compound  system  functional  remark  adsorption energy relative to that on the clean surface (positive = destabilized) [eV]
SiH2I adsorbed on Co/Si-terminated CoSi(100) precovered with 0.6 iPr-dad per nm²  1.56 nm² cell, iPr-dad: 1,4-diisopropyl-1,4-diazabutadiene  RPBE//rev-vdW-DF2  the same calculation in rev-vdW-DF2 missed its lab check on clean surfaces; the clean surface's cell may differ in width  0.08
HF on F-precovered Rh(111) (11.9 F/nm²)  periodic surface cell of 1.01 square nanometres  RPBE//rev-vdW-DF2  the same calculation in rev-vdW-DF2 missed its lab check on clean surfaces; an adsorbed state may be short-lived; it binds differently on the clean surface  -0.03
CHOH(ad) on a Mo(110) slab preloaded with 2.3 C5H4Et groups per nm²  periodic surface cell of 1.75 square nanometres  RPBE//rev-vdW-DF2  the same calculation in rev-vdW-DF2 missed its lab check on clean surfaces; an adsorbed state may be short-lived; the clean surface's cell may differ in width  0.61
CHOH adsorbed on the MeCp-precovered Ir(211) surface (1.6 MeCp/nm²)  periodic surface cell of 1.82 square nanometres  optB88-vdW//rev-vdW-DF2  the same calculation in rev-vdW-DF2 missed its lab check on clean surfaces; the clean surface's cell may differ in width  -0.03
(CH3)3CNH2 adsorbed on Ru(0001) precovered with 3.1 Me-amd per nm²  1.59 nm² cell, Me-amd: N,N'-dimethylacetamidinate  r2SCAN+rVV10//rev-vdW-DF2  the same calculation in rev-vdW-DF2 missed its lab check on clean surfaces; the clean surface's cell may differ in width; it binds differently on the clean surface  1.22
SiH2CH3/NiSi(111) (Ni/Si termination, acac precoverage 1.9 × 10¹⁴ cm⁻²)  1.54 nm² cell, acac: acetylacetonate  rev-vdW-DF2  this method missed its lab check on clean surfaces; the clean surface's cell may differ in width  0.16
SiHCl3 adsorbed on Si-terminated IrSi(011) (axes b < a < c) precovered with 19.1 Ir per nm²  1.57 nm² cell  optB88-vdW//rev-vdW-DF2  the same calculation in rev-vdW-DF2 missed its lab check on clean surfaces; the surface itself rearranges; it may split as it lands; it binds differently on the clean surface  -0.19
HCN adsorbed on the silicon-terminated (112) face of tetragonal WSi2 already carrying 14.5 silicon adatoms per square nanometer  periodic surface cell of 1.24 square nanometres  r2SCAN+rVV10//rev-vdW-DF2  the same calculation in rev-vdW-DF2 missed its lab check on clean surfaces; an adsorbed state may be short-lived; the surface itself rearranges; the search may have missed a lower arrangement of the layer  -0.15
Sc(Me-amd)Cp2 adsorbed on Al/Sc-terminated Al3Sc(111) precovered with 10.3 Sc per nm²  2.03 nm² cell, Me-amd: N,N'-dimethylacetamidinate  optB88-vdW//rev-vdW-DF2  the same calculation in rev-vdW-DF2 missed its lab check on clean surfaces; the program warned about an electronic state; an adsorbate's ring lies on the surface, and has nearly left its metal; an adsorbed state may be short-lived; it may split as it lands; it binds differently on the clean surface  -2.94
SiH2I2 on Si-terminated TaSi2(10-12) with a preadsorbed CH3 density of 7.9 × 10¹⁴ cm⁻²  periodic surface cell of 1.53 square nanometres  RPBE//rev-vdW-DF2  the same calculation in rev-vdW-DF2 missed its lab check on clean surfaces; the surface itself rearranges; an adsorbed state may be short-lived; it may split as it lands; the layer has a lower arrangement that the search missed; it binds differently on the clean surface  0.23
Co(CO)3(NO) adsorbate on the CoAl(110) slab with mixed Al–Co termination and a pre-existing adlayer of 4.4 CO units per nm²  periodic surface cell of 0.91 square nanometres  optB88-vdW//rev-vdW-DF2  the same calculation in rev-vdW-DF2 missed its lab check on clean surfaces; an adsorbed state may be short-lived  0.24
MoI4 adsorbed on Si-terminated Mo3Si(110) precovered with 7.4 CH3 per nm²  1.35 nm² cell  optB88-vdW//rev-vdW-DF2  the same calculation in rev-vdW-DF2 missed its lab check on clean surfaces; it may split as it lands; the layer has a lower arrangement that the search missed; it binds differently on the clean surface  3.24
Co(tmeda)Cl2 adsorbed on Si-terminated CoSi2(111) precovered with 5.4 CH3 per nm²  1.49 nm² cell, tmeda: tetramethylethylenediamine  optB88-vdW//rev-vdW-DF2  the same calculation in rev-vdW-DF2 missed its lab check on clean surfaces; the surface itself rearranges; an adsorbed state may be short-lived; the clean surface was searched harder than the layer  0.09
Si2H6 adsorbed on Ru/Si-terminated CsCl-type RuSi(110) precovered with 13.4 O per nm²  0.97 nm² cell  RPBE//rev-vdW-DF2  the same calculation in rev-vdW-DF2 missed its lab check on clean surfaces; the surface itself rearranges; it may split as it lands; an adsorbate has partly split; the layer has a lower arrangement that the search missed; may include a further rebuilding of the surface; it binds differently on the clean surface  2.02